Fd-3m Ge(110) on Pnnm RuSb2(110) | r2SCAN+rVV10 with HSE06 band edges | band offset VBM(Ge) − VBM(RuSb₂): 0.653 eV | band offset CBM(Ge) − CBM(RuSb₂): 0.803 eV